First-principles data

Task: estimate the DD-PBE0 on HSE06 geometries result for a Sb-on-Y substitution in cubic Y<sub>2</sub>O<sub>3</sub> [#206] (charge +1, spin 1/2, on the Y site with 6 O at a mean 2.28 Å, about C3 symmetry, nucleus: Sb with 6 O at 2.12 to 2.22 Å, part of the defect and with the most spin) (remark: this charge is never the stable one).
Answer: C<sub>Q</sub>(¹²¹Sb) -45.3 MHz and local spin population from Voronoi analysis 0.277 electrons